{"compound": "monoclinic ZrO2", "space_group": "P21/c", "system": "Nb on Zr's site next to interstitial F, charge -2, spin 1, about C1 symmetry, nucleus: O with 2 Zr at 2.01 to 2.03 Å and 1 Nb at 2.10 Å, 2.1 Å from the atom with the most spin", "method": "hybrid DFT (HSE06)", "isotropic ¹⁷O hyperfine coupling a [MHz]": 3.44, "axial ¹⁷O hyperfine coupling b (A∥ = a + 2b) [MHz]": 1.22, "net spin on the atom (in its Voronoi cell) [electrons]": 0.061, "net s spin on the atom (in its PAW sphere) [electrons]": -0.001, "net p spin on the atom (in its PAW sphere) [electrons]": 0.005}
{"compound": "alpha-Al2O3", "space_group": "R-3c", "system": "calcium-germanium pair (Ca_Al–Ge_Al), charge +1, spin 1/2, about C1 symmetry, nucleus: O with 4 Al at 1.87 to 2.18 Å and 1 O at 2.12 Å, with the most spin", "method": "PBEsol on HSE06 geometries", "isotropic ¹⁷O hyperfine coupling a [MHz]": -35.7, "axial ¹⁷O hyperfine coupling b (A∥ = a + 2b) [MHz]": -63.9, "quadrupole coupling eQVzz/h of ¹⁷O [MHz]": -6.08, "net spin on the atom (in its Voronoi cell) [electrons]": 0.397}
{"compound": "m-HfO2", "system": "palladium substitutional on hafnium, charge +1, spin 1/2, about C1 symmetry, nucleus: O with 1 Pd at 1.97 Å and 3 Hf at 2.16 to 2.30 Å, 3.97 Å from the atom with the most spin", "method": "PBEsol on HSE06 geometries", "isotropic ¹⁷O hyperfine coupling a [MHz]": 2.11, "axial ¹⁷O hyperfine coupling b (A∥ = a + 2b) [MHz]": 3.18, "quadrupole coupling eQVzz/h of ¹⁷O [MHz]": -6.10, "net spin on the atom (in its Voronoi cell) [electrons]": 0.013}
{"compound": "ordered Hf0.5Zr0.5O2", "space_group": "Pc", "system": "scandium-tungsten pair (Sc_Hf–W_Hf), polar orthorhombic phase, Hf and Zr in alternate (001) planes, charge 0, spin 1/2, about C1 symmetry, nucleus: O with 1 W at 1.94 Å, 1 Hf at 2.23 Å and 1 Zr at 2.23 Å, 1.94 Å from the atom with the most spin", "method": "hybrid DFT (HSE06)", "isotropic ¹⁷O hyperfine coupling a [MHz]": 0.01, "axial ¹⁷O hyperfine coupling b (A∥ = a + 2b) [MHz]": -9.13, "quadrupole coupling eQVzz/h of ¹⁷O [MHz]": 3.97, "field-gradient asymmetry η": 0.28, "net spin on the atom (in its Voronoi cell) [electrons]": 0.059, "net p spin on the atom (in its PAW sphere) [electrons]": 0.025}